Computed values

Q: What does r2SCAN give for rhombohedral BaSrHf2O6 [R3m] (remark: doubtful; without LO-TO splitting)?
A: The top zone-centre optical mode is 853 cm-1.

Experiment gives Pd (Fm-3m) a bulk modulus of 189 GPa (fcc).
Q: What does MACE-MPA-0 (machine-learned potential) give for Pd?
A: The compression modulus is 141 GPa.

Q: What does r2SCAN+D3(BJ) give for orthorhombic Hf2N2BrI [Pmm2]?
A: The mean atomic volume is 22.3 Å^3/atom.

Task: estimate the r2SCAN result for cubic NbLi7 [Fm-3m].
Answer: mean atomic volume 18.7 Å^3/atom

Q: What does HSE06 give for ZnGd3O [R-3m]?
A: The magnetic moment per atom is 0.00 Bohr magnetons per atom.

Q: What does HSE06 give for triclinic InAl2B2As5 [P1] (P1-ordered, unlike-pair fraction 63%)?
A: The relative energy taking the Cm atomic ordering with 37% unlike-species pairs as zero is -20.24 meV atom⁻¹.

Q: What does HSE06 give for monoclinic Sr2Ca3Ni2 [C2/m]?
A: The E_form is 0.02 eV atom⁻¹.

Q: What does PBEsol give for rhombohedral WN2 [R-3m]?
A: The θD from the mean sound velocity is 397.6 K.

Q: What does r2SCAN give for tetragonal Cs2ZnGeSe4 [P4/nbm]?
A: The reciprocal of the direction-averaged inverse hole effective mass is 0.755 m0.

Q: What does HSE12s give for monoclinic Cr2Pd3Pt5 [Pm] (FM) (remark: doubtful: the cell isn't fully relaxed)?
A: The mean atomic volume is 15.2 Å^3/atom.

Q: What does r2SCAN give for Mo2O3 [R-3c]?
A: The electronic DOS in a window of about ±0.2 eV centered on the Fermi energy is 0.141 states/eV per atom.

Q: What does r2SCAN+D3(BJ) give for triclinic C20H16Br4FeS8Se8 [P-1] (-2.4% (010) biaxial strain, out-of-plane dimension fixed)?
A: The electronic DOS in a window of about ±0.4 eV centered on the Fermi energy is 0.106 states/eV per atom, the spin polarisation of the electronic states near the Fermi level is -36.09 %, the max. atomic spin moment ms is 3.779 μ_B, the total energy per atom referenced to zero strain is 2.115 meV atom⁻¹ and the mean in-plane stress (negative in compression) is -0.983 GPa.